First-principles data

A (0001)-oriented slab of Ag (about 7 Å thick, with copper in place of the outermost silver) was studied in GGA-PBEsol, where its average distance from each atom to its closest neighbor equals 2.655 Å, its thickness excluding van der Waals radii equals 4.166 Å and its substituent–host nearest-neighbor distance in the film equals 2.655 Å.
Within GGA-PBEsol, a (112̄0) slab of hexagonal TiTaSi₂ (space group P6̄m2) (film thickness 5.8 Å) is found to have an average distance from each atom to its closest neighbor of 2.524 Å, a distance between the top and bottom atomic planes of the slab of 4.420 Å and a shortest interatomic contact of 2.503 Å.
A (100) slab of tetragonal InGa₂Sb₃ (space group I4̄m2) (film thickness 8.9 Å) was studied in r²SCAN, where its average distance from each atom to its closest neighbor equals 2.685 Å, its distance between the top and bottom atomic planes of the slab equals 7.319 Å and its shortest interatomic contact equals 2.633 Å.
Within r²SCAN+D3(BJ), a two-dimensional (2D) nanosheet of monoclinic Hf₃SnSe₂S₆ (space group C2/m) (1 monolayer) is found to have an average distance from each atom to its closest neighbor of 2.568 Å, a thickness excluding van der Waals radii of 3.258 Å, a cell parameter a of 7.396 Å and a unit-cell edge length b of 12.71 Å.
Within GGA-PBEsol, a (010) slab of orthorhombic CrFeB₂ (space group Pmc2₁) (film thickness 8.1 Å) is found to have an average distance from each atom to its closest neighbor of 1.918 Å, a distance between the top and bottom atomic planes of the slab of 6.993 Å and a shortest interatomic contact of 1.681 Å.
Within GGA-PBEsol, a (010) film of PbCO3 (about 8 Å thick, with Se for the outermost O) is found to have an average distance from each atom to its closest neighbor of 1.599 Å, a thickness excluding van der Waals radii of 8.533 Å and a substituent–host nearest-neighbor distance in the film of 1.887 Å.
Within GGA-PBE, the (010) surface of WMo (space group Cmmm) (6.7 Å film) is found to have an average distance from each atom to its closest neighbor of 2.687 Å, a distance between the top and bottom atomic planes of the slab of 4.340 Å and a shortest interatomic contact of 2.686 Å.
A (001) slab of tetragonal Hf₂TaC₃ (space group I4/mmm) (film thickness 13.6 Å) was studied in GGA-PBEsol, where its average distance from each atom to its closest neighbor equals 2.208 Å, its distance between the top and bottom atomic planes of the slab equals 11.28 Å and its shortest interatomic contact equals 2.169 Å.
A (101)-oriented slab of NiFe (thickness ≈ 10 Å, indexed as {111} in the underlying cubic cell, Al substituted for the outermost Fe) was studied in GGA-PBE, where its average distance from each atom to its closest neighbor equals 2.493 Å, its thickness excluding van der Waals radii equals 8.423 Å and its substituent–host nearest-neighbor distance in the film equals 2.520 Å.
Within rev-vdW-DF2, a sheet of CrPS4 (space group C2/m) (2 layers) is found to have an average distance from each atom to its closest neighbor of 2.115 Å, a thickness excluding van der Waals radii of 9.777 Å and an average layer spacing d_avg of 6.113 Å.
A (112̄0) slab of hexagonal ZrSiC₂ (space group P6₃mc) (film thickness 5.0 Å) was studied in GGA-PBEsol, where its average distance from each atom to its closest neighbor equals 1.918 Å, its distance between the top and bottom atomic planes of the slab equals 3.668 Å and its shortest interatomic contact equals 1.808 Å.
Within GGA-PBE, the (100) surface of AuSn2 (space group Pbca) (10.6 Å film) is found to have an average distance from each atom to its closest neighbor of 2.823 Å, a distance between the top and bottom atomic planes of the slab of 9.040 Å and a shortest interatomic contact of 2.792 Å.